First-principles data

When ZnTiW(PO4)3 in R3c is calculated with r2SCAN+U, the Vzz at the Zn nucleus is -1.96 ×10²¹ V/m², the EFG asymmetry parameter η at the Zn site is 0.00, the magnitude of the Zn quadrupole coupling constant is 5.77 MHz, the highest-frequency Zn NQR line is 1.73 MHz, the Vzz at the Ti nucleus is 0.36 ×10²¹ V/m² and the EFG asymmetry parameter η at the Ti site is 0.00. When Mg2CoRuP2 in Ibam is calculated with r²SCAN, the Vzz at the Mg nucleus is -1.64 ×10²¹ V/m², the EFG asymmetry parameter η at the Mg site is 0.12, the magnitude of the Mg quadrupole coupling constant is 7.90 MHz, the highest-frequency Mg NQR line is 2.36 MHz, the Vzz at the Co nucleus is -1.92 ×10²¹ V/m² and the EFG asymmetry parameter η at the Co site is 0.69. We ran r²SCAN on Ba3Bi2ZnO9 in P-3m1 and found that its Vzz at the Bi nucleus is 8.16 ×10²¹ V/m², its EFG asymmetry parameter η at the Bi site is 0.00, its magnitude of the Bi quadrupole coupling constant is 83.3 MHz, its highest-frequency Bi NQR line is 13.9 MHz, its Vzz at the Zn nucleus is -0.40 ×10²¹ V/m² and its EFG asymmetry parameter η at the Zn site is 0.00. When La3Pd2ZnIn3 in P-62m is calculated with r²SCAN, the Vzz at the In nucleus is -6.91 ×10²¹ V/m², the EFG asymmetry parameter η at the In site is 0.58, the magnitude of the In quadrupole coupling constant is 129 MHz and the highest-frequency In NQR line is 20.9 MHz. We ran r2SCAN+rVV10 on PNH3F5 in P21/c and found that its Vzz at the P nucleus is -1.02 ×10²¹ V/m², its EFG asymmetry parameter η at the P site is 0.52, its Vzz at the N nucleus is -0.93 ×10²¹ V/m², its EFG asymmetry parameter η at the N site is 0.15, its magnitude of the N quadrupole coupling constant is 0.458 MHz and its highest-frequency N NQR line is 0.361 MHz. We ran r²SCAN on Ag2GeS3 in Cmc21 and found that its Vzz at the Ag nucleus is 4.25 ×10²¹ V/m², its EFG asymmetry parameter η at the Ag site is 0.94, its Vzz at the Ge nucleus is -9.36 ×10²¹ V/m², its EFG asymmetry parameter η at the Ge site is 0.70, its magnitude of the Ge quadrupole coupling constant is 44.3 MHz and its highest-frequency Ge NQR line is 7.09 MHz. We ran r²SCAN on CaPdSn4 in P21/m and found that its Vzz at the Ca nucleus is -0.72 ×10²¹ V/m², its EFG asymmetry parameter η at the Ca site is 0.74, its magnitude of the Ca quadrupole coupling constant is 0.713 MHz, its highest-frequency Ca NQR line is 0.144 MHz, its Vzz at the Pd nucleus is 1.04 ×10²¹ V/m² and its EFG asymmetry parameter η at the Pd site is 0.27. We ran r2SCAN+rVV10 on K2MnSnTe4 in I-42m and found that its Vzz at the K nucleus is 1.56 ×10²¹ V/m², its EFG asymmetry parameter η at the K site is 0.08, its magnitude of the K quadrupole coupling constant is 2.27 MHz, its highest-frequency K NQR line is 1.14 MHz, its Vzz at the Mn nucleus is -1.15 ×10²¹ V/m² and its EFG asymmetry parameter η at the Mn site is 0.00. When La2Pd2O7 in Fd-3m is calculated with r²SCAN, the Vzz at the La nucleus is -16.5 ×10²¹ V/m², the EFG asymmetry parameter η at the La site is 0.00, the magnitude of the La quadrupole coupling constant is 82.4 MHz and the highest-frequency La NQR line is 17.6 MHz. When Ca2PdCu4As3 in P-4m2 is calculated with r²SCAN, the Vzz at the Ca nucleus is 0.66 ×10²¹ V/m², the EFG asymmetry parameter η at the Ca site is 0.55, the magnitude of the Ca quadrupole coupling constant is 0.652 MHz and the highest-frequency Ca NQR line is 0.135 MHz. When PdRuF6 in P-31c is calculated with r²SCAN, the Vzz at the Ru nucleus is 19.2 ×10²¹ V/m², the EFG asymmetry parameter η at the Ru site is 0.70, the magnitude of the Ru quadrupole coupling constant is 214 MHz, the highest-frequency Ru NQR line is 59.4 MHz, the Vzz at the F nucleus is 15.5 ×10²¹ V/m² and the EFG asymmetry parameter η at the F site is 0.34. We ran r²SCAN on MgHf4Zr5 in P4/mmm and found that its Vzz at the Mg nucleus is -1.06 ×10²¹ V/m², its EFG asymmetry parameter η at the Mg site is 0.00, its magnitude of the Mg quadrupole coupling constant is 5.12 MHz and its highest-frequency Mg NQR line is 1.54 MHz. We ran r2SCAN+rVV10 on CsYbBr3 in Pm-3m and found that its Vzz at the Cs nucleus is 0.00 ×10²¹ V/m², its Vzz at the Yb nucleus is 0.00 ×10²¹ V/m², its Vzz at the Br nucleus is 7.45 ×10²¹ V/m², its EFG asymmetry parameter η at the Br site is 0.00, its magnitude of the Br quadrupole coupling constant is 55.6 MHz and its highest-frequency Br NQR line is 27.8 MHz. When Y8CSe3S4 in R-3m is calculated with r²SCAN, the Vzz at the C nucleus is -0.06 ×10²¹ V/m², the EFG asymmetry parameter η at the C site is 0.00, the Vzz at the Se nucleus is -2.34 ×10²¹ V/m² and the EFG asymmetry parameter η at the Se site is 0.05. When Zr2RhZn in P4/mmm is calculated with r²SCAN, the Vzz at the Zr nucleus is -5.40 ×10²¹ V/m², the EFG asymmetry parameter η at the Zr site is 0.70, the magnitude of the Zr quadrupole coupling constant is 23.0 MHz, the highest-frequency Zr NQR line is 6.39 MHz, the Vzz at the Rh nucleus is 4.90 ×10²¹ V/m² and the EFG asymmetry parameter η at the Rh site is 0.00. We ran r²SCAN on Sr2ZnO2Cl2 in I4/mmm and found that its Vzz at the Sr nucleus is 0.44 ×10²¹ V/m², its EFG asymmetry parameter η at the Sr site is 0.00, its magnitude of the Sr quadrupole coupling constant is 3.25 MHz, its highest-frequency Sr NQR line is 0.542 MHz, its Vzz at the Zn nucleus is 14.9 ×10²¹ V/m² and its EFG asymmetry parameter η at the Zn site is 0.00. When Ni4As in I4/m is calculated with r²SCAN, the Vzz at the Ni nucleus is 3.57 ×10²¹ V/m², the EFG asymmetry parameter η at the Ni site is 0.71, the magnitude of the Ni quadrupole coupling constant is 14.0 MHz, the highest-frequency Ni NQR line is 7.55 MHz, the Vzz at the As nucleus is 3.76 ×10²¹ V/m² and the EFG asymmetry parameter η at the As site is 0.00. When ThRu2Ge2 in I4/mmm is calculated with r²SCAN, the Vzz at the Th nucleus is -34.1 ×10²¹ V/m², the EFG asymmetry parameter η at the Th site is 0.00, the magnitude of the Th quadrupole coupling constant is 2564 MHz, the highest-frequency Th NQR line is 769 MHz, the Vzz at the Ru nucleus is 0.55 ×10²¹ V/m² and the EFG asymmetry parameter η at the Ru site is 0.00. We ran r²SCAN on K2BaZn2O4 in C2/m and found that its Vzz at the K nucleus is 4.77 ×10²¹ V/m², its EFG asymmetry parameter η at the K site is 0.27, its magnitude of the K quadrupole coupling constant is 6.96 MHz, its highest-frequency K NQR line is 3.52 MHz, its Vzz at the Ba nucleus is -21.7 ×10²¹ V/m² and its EFG asymmetry parameter η at the Ba site is 0.75. We ran r2SCAN+rVV10 on LaAuBi2 in P4/nmm and found that its Vzz at the La nucleus is -1.68 ×10²¹ V/m², its EFG asymmetry parameter η at the La site is 0.00, its magnitude of the La quadrupole coupling constant is 8.37 MHz and its highest-frequency La NQR line is 1.79 MHz. When CsLuZnS3 in Cmcm is calculated with r2SCAN+rVV10, the Vzz at the Cs nucleus is 7.67 ×10²¹ V/m², the EFG asymmetry parameter η at the Cs site is 0.39, the magnitude of the Cs quadrupole coupling constant is 0.636 MHz, the highest-frequency Cs NQR line is 0.134 MHz, the Vzz at the Lu nucleus is 8.67 ×10²¹ V/m² and the EFG asymmetry parameter η at the Lu site is 0.40. When C4H8N3O3P in P21 is calculated with r2SCAN+rVV10, the Vzz at the P nucleus is 3.93 ×10²¹ V/m² and the EFG asymmetry parameter η at the P site is 0.11. When Rb3AgPu2O9 in P-3m1 is calculated with r2SCAN+U, the Vzz at the Ag nucleus is -0.56 ×10²¹ V/m² and the EFG asymmetry parameter η at the Ag site is 0.00. When FeNiCuGe2 in Pmma is calculated with r²SCAN, the Vzz at the Cu nucleus is 3.90 ×10²¹ V/m², the EFG asymmetry parameter η at the Cu site is 0.37, the magnitude of the Cu quadrupole coupling constant is 20.7 MHz and the highest-frequency Cu NQR line is 10.6 MHz.